Calculated properties

crystal & case & functional & average bond length l$_{av}$ of Ga [Å] \\
\hline
ZrO$_{2}$:Ga (6.25 cat%) in the monoclinic P21/c phase with compensating V_O on 1.56% of sites & clamped to the polar phase's (001) plane at +3% biaxial strain, in its own lowest orientation, one quasi-random Zr30Ga2O63 cell & r2SCAN+rVV10 & 1.971 \\